HSE06 predicts that Ca2Ag5F12 (P-1, No. 2) has a calculated minimum direct energy gap of 1.81 eV.
r2SCAN+rVV10 gives BaZnSn2Se6 (C2/c) an energy above the convex hull of 82 meV atom⁻¹, a cohesive energy (E_coh) of 3.56 eV per atom, a ρ of 5.14 g cm⁻³ and a DFT+SOC formation energy of -0.849 eV per atom.
r2SCAN predicts that Sr2Ni15Zn2 (R-3m, No. 166) has a resistivity × MFP, worst axis of 16.5 ×10⁻¹⁶ Ω m² and a degree of transport spin polarisation of 60 %.
r2SCAN gives Ni7AlAs2 (I4/mmm, No. 139) a CIE L* of 83, a CIELAB red-green coordinate a* of -2, a colour coordinate b* of 10 and a C* (CIELAB color) of 10.
r2SCAN+rVV10 shifted to the HSE06 gap predicts that AuAlAt4 (I-4) has a n_⊥c (λ = 589 nm) of 2.64 and a refractive index n_c at 589 nm of 2.62.
HSE06 predicts that RbCrSe2 (R-3m) has a calculated minimum direct energy gap of 2.13 eV.
r2SCAN predicts that zinc(II) sulfate (I-4, No. 82) has a linear pressure coefficient of E_g of 16.3 meV/GPa, a calculated volume deformation potential of the band gap a_V of -0.29 eV, a calculated dE_g^dir/d ln V of -1.83 eV and an incompressibility K of 17.6 GPa.
r2SCAN predicts that ZrPd4Zn3 (R-3m, No. 166) has an interband part of Im ε(ω) at a photon energy of 3 eV of 14 and an interband part of Im ε(ω) at a photon energy of 5 eV of 6.7.
r2SCAN+rVV10 gives AuSnTe (P213) a density of electronic states at ε_F of 0.36 per eV per atom.
r2SCAN predicts that La2Rh4IrB4 (Fmmm, No. 69) has an avg. Im ε_inter for λ from 800 to 2500 nm of 27.
r2SCAN+rVV10 predicts that Cs3In2P3 (P2_1/m, No. 11) has an energy above the convex hull of 0.0 meV atom⁻¹, a cohesive energy (E_coh) of 2.84 eV per atom and a ρ of 4.54 g cm⁻³.
r2SCAN predicts that Sc6Rh2Sn (Immm) has an interband part of Im ε(ω) at a photon energy of 3 eV of 13 and an interband part of Im ε(ω) at a photon energy of 5 eV of 8.6.
r2SCAN predicts that Zr2Al3 (Fdd2) has a 4d-projected local density of states at the Fermi level per eV per zirconium atom of 0.91 and a 3p-projected local density of states at the Fermi level per eV per aluminum atom of 0.16.
r2SCAN gives Li3Pm2DySe6 (C2/m) an energy spacing of the two uppermost valence bands of 0.11 eV.
r2SCAN+U shifted to the HSE06 gap gives Li3FeRhO5 (P-1, No. 2) a refractive index extrapolated to infinite wavelength of 2.60, an electronic dielectric constant of 6.78, a real part of the complex refractive index at 589 nm of 2.05, a Δn (long-wavelength limit) of 0.591, a birefringence at a wavelength of 589 nm of 0.771 and a threshold energy for direct absorption of 1 per micrometer of 1.78 eV.
r2SCAN+rVV10 predicts that C3H5N7O2 (Cc, No. 9) has a calculated electronic band gap of 3.23 eV.
r2SCAN predicts that Ba4SrIn5Sn (P-6m2, No. 187) has a mean Bader effective charge Q_B of Ba of 1.12 e, a mean Bader effective charge Q_B of Sr of 1.31 e, a mean Bader effective charge Q_B of In of -0.71 e and a mean Bader effective charge Q_B of Sn of -2.22 e.
r2SCAN gives Y2MgGa9 (P4/mmm) a CIE L* of 90, a CIELAB red-green coordinate a* of 0.00, a colour coordinate b* of 0.00 and a C* (CIELAB color) of 0.00.
r2SCAN predicts that Co6ZnAs4 (P-6m2, No. 187) has an E_form of -0.04 eV per atom.
r2SCAN gives Y4Cu3In (Pmm2) a bulk elastic modulus of 68 GPa.
r2SCAN+U gives W2O2(PO4)(P2O7) (P2_1/c, No. 14) a net magnetic moment μ of 0.00 μB per atom.
r2SCAN predicts that PaPuGe2O8 (I-4m2) has a m_h* (ab plane) of 40 mₑ and a hole effective mass along the c axis of 28 mₑ.
r2SCAN+rVV10 predicts that C10H8Cl2CuN2 (C2/c, No. 15) has an electron band mass of 13.00 mₑ.
r2SCAN+rVV10 gives Rb3Ce3MgSe8 (R-3m) a first-neighbor distance r(Mg–Se) of 2.83 angstrom, a first-neighbor distance r(Ce–Se) of 2.88 angstrom and a first-neighbor distance r(Rb–Se) of 3.40 angstrom.
r2SCAN+rVV10 gives Sr3TaAs4 (Pnma) a first-neighbor distance r(Ta–As) of 2.40 angstrom and a first-neighbor distance r(Sr–As) of 3.04 angstrom.
r2SCAN predicts that Hf3Rh2CuZn3 (P-62m, No. 189) has a density of electronic states at ε_F of 0.50 per eV per atom.
r2SCAN predicts that WRu3 (Pmmn, No. 59) has a second-order elastic constant C11 of 621 GPa, a second-order elastic constant C12 of 211 GPa, a second-order elastic constant C13 of 211 GPa, a second-order elastic constant C22 of 554 GPa, a second-order elastic constant C23 of 213 GPa and a second-order elastic constant C33 of 558 GPa.
r2SCAN gives CaTa2F11 (Ibam, No. 72) a plasma frequency of 0.40 eV, an rms Fermi velocity ⟨v_F²⟩^(1/2) of 1.43 ×10⁵ m/s, a resistivity–mean free path product (ρλ) of 445 ×10⁻¹⁶ Ω m², a smallest intraband plasma frequency of 0.07 eV, a largest intraband plasma frequency of 0.60 eV and a product of resistivity and electron mean free path along the most favourable axis of 212 ×10⁻¹⁶ Ω m².
r2SCAN gives CaYNi (Cmcm, No. 63) a mean atomic volume of 27.2 Å³/atom.
r2SCAN predicts that SrUS3 (Pnma, No. 62) has a zz component of the Sr electric-field-gradient tensor in its principal axis system of 4.44 ×10²¹ V/m², a η_Q(Sr) of 0.83, a Sr quadrupolar coupling constant C_Q (absolute value) of 32.7 MHz and a position of the highest-frequency peak in the strontium NQR spectrum of 5.13 MHz.
r2SCAN+rVV10 shifted to the HSE06 gap predicts that KSrScBr6 (P-31c, No. 163) has a threshold energy for direct absorption of 1 per micrometer of 4.79 eV, a calculated absorption onset relative to the band gap of 0.03 eV, a threshold energy for direct absorption of 10 per micrometer of 4.83 eV, a coefficient of direct absorption for 589 nm light of 0.00 per μm and an ideal PCE at 0.5 μm absorber thickness (direct transitions only) of 0.0 %.
r2SCAN gives Ti3B3N (Cmcm) a 3d-projected local density of states at the Fermi level per eV per titanium atom of 0.56, a 2p-projected local density of states at the Fermi level per eV per boron atom of 0.052 and a 2p-projected local density of states at the Fermi level per eV per nitrogen atom of 0.050.